Simulation summary

ZrCl4 adsorbed on α-cristobalite SiO2(101) with 4.9 Si-CH3 per nm², coverage 0.61 per nm², intact
functional: RPBE-D3//r2SCAN+rVV10
remark: not checked against measurements
adsorption energy (negative if bound): -0.37 eV

surface dissociation step CNH* + * → CN* + H* on Al/Rh-terminated RhAl(110)
functional: rev-vdW-DF2
remark: not checked against measurements
reaction energy (each species adsorbed separately): -0.12 eV

wurtzite GaN, (0001) film at -2% biaxial strain, single domain
functional: PBEsol
remark: not checked against measurements
piezoelectric constant e33: 0.55 C/m²
piezoelectric constant e31: -0.63 C/m²
piezoelectric constant e15: -0.40 C/m²
piezoelectric constant e31,f of a clamped film: -0.76 C/m²

gaseous Mo(OH), name: hydroxomolybdenum
functional: ωB97M-V without VV10//ωB97X-D3(BJ)
remark: not checked against measurements
mean static electronic polarizability: 10.0 Å³

beta-gallia (C2/m, no. 12), N interstitial, net spin 1 μB at charge 0 and 0 μB at charge -1, in a metastable form at charge 0
functional: DD-r2SCAN
remark: the host also self-traps holes; such values missed their lab check
vertical emission energy if radiative (hole capture at charge -1): 1.79 eV
vertical photoionization energy (hole release from charge 0): 5.12 eV

dissociation of MoF6* into MoF5* and F* on the Si-terminated (112) surface of tetragonal MoSi2 precovered with 16.9 Si/nm², 1.24 nm² cell
functional: rev-vdW-DF2
remark: this method missed its lab check on clean surfaces' barriers; the layer has a lower arrangement that the search missed; the surface itself rearranges; counts from the reactant's rearranged layer; only an estimate, as no saddle converged; further bonds break past the saddle
energy of the transition state relative to the gas-phase reactant: -2.19 eV

diamond cubic Si (Fd-3m), Au on Si's site next to N on Si's site, charge 0, spin 1, about C3v symmetry, nucleus: Au with 3 Si at 2.41 Å, part of the defect and with the most spin
functional: DD-PBE0 on HSE06 geometries
remark: transition-metal guests' couplings missed their lab check; the ground state is unsure; the orbital term is left out, and may be large
isotropic ¹⁹⁷Au hyperfine coupling a: -40.0 MHz
axial ¹⁹⁷Au hyperfine coupling b (A∥ = a + 2b): -10.2 MHz

carborundum (SiC) (P6_3mc, no. 186), double Shockley-type stacking fault (DSSF) with Zhdanov notation (6,2) on (0001), 4H polytype, Zhdanov numbers counted towards the Si face, under 2% tensile biaxial strain in the plane
functional: PBEsol on r2SCAN geometries
step in an electron's potential energy across the fault (going towards the cation face): -0.290 eV

La on Ta's site in amorphous Ta4N5, mean over sites
functional: PBEsol on r2SCAN geometries
remark: not checked against measurements; a learned potential made the glass; some hops differ from the host atom's; only 2 sites gave a value; sites were chosen for an easy hop of the host's atom
binding energy to a neighbouring Ta vacancy (positive if they attract): 0.46 eV
activation energy of the vacancy hop relative to Ta's own (barrier difference less binding): -0.07 eV

freestanding (101)-oriented ZrO2 thin film 8 cation layers thick, cut from the ferroelectric orthorhombic Pca2_1 phase, polar axis c, with 2 × (OH⁻ added on the positive face and H⁺ added on the negative face) per 37 Å² cell
functional: r2SCAN+rVV10
remark: not checked against measurements; it may have no barrier to the lower form; only metastable
change from the bulk in the spacing between cation layers 1 and 2 (counted from the polarization's positive face): -9.9 %
change from the bulk in the spacing between cation layers 2 and 3 (counted from the polarization's positive face): 4.8 %
change from the bulk in the spacing between cation layers 3 and 4 (counted from the polarization's positive face): -6.3 %
change from the bulk in the spacing between cation layers 4 and 5 (counted from the polarization's positive face): 2.4 %
change from the bulk in the spacing between cation layers 5 and 6 (counted from the polarization's positive face): -6.9 %
change from the bulk in the spacing between cation layers 6 and 7 (counted from the polarization's positive face): 4.3 %

beta-trisilicon tetranitride, pair made of a substitutional O impurity at the N site and a substitutional B impurity at the Si site, in its lowest form at each charge
functional: r2SCAN
remark: not checked against measurements
relaxation volume (charge 0): -4.4 Å³
slope of the formation energy with tensile biaxial strain in the (001) plane (charge 0): 17 meV/%
slope of the formation energy with tensile strain under uniaxial stress along [100] (charge 0, minimum over orientations): -45 meV/%
slope of the formation energy with tensile strain under uniaxial stress along [100] (charge 0, maximum over orientations): 77 meV/%

perovskite (SrHfO3)_8 cell with Ga occupying 1 and Ta occupying 1 of the Hf positions, lowest arrangement found, stress-free, space group P-1, pseudocubic axes a ≤ b ≤ c
functional: PBEsol
remark: the same calculation in PBEsol on the r2SCAN+rVV10 structure missed its lab check
optical permittivity along a: 4.50
optical permittivity along b: 4.51
optical permittivity along c: 4.49